DFT results

## filled skutterudite Fe$_{4}$GdP$_{12}$
r2SCAN results
net magnetic moment: 0.37 μB per atom

## PuYK$_{2}$Te$_{4}$ (No. 10)
r²SCAN+rVV10 results
net magnetic moment: 0.00 μB per atom

## NpHgK$_{2}$Cl$_{6}$ (No. 146)
r²SCAN+rVV10 results
net magnetic moment: 0.30 μB per atom

## Ce2PuN2Te2 (C2/m)
r2SCAN results
net magnetic moment: 0.86 μB per atom

## AlGaFe (No. 47)
r2SCAN results
net magnetic moment: 0.00 μB per atom

## Na2MnTi2Se6 (C2/m)
r2SCAN results
net magnetic moment: 0.45 μB per atom

## VIBr3 (Pmn21)
r²SCAN+U+rVV10 results
net magnetic moment: 0.20 μB per atom

## Pu$_{2}$RbCs$_{3}$Br$_{9}$ (No. 12)
r²SCAN+rVV10 results
net magnetic moment: 0.00 μB per atom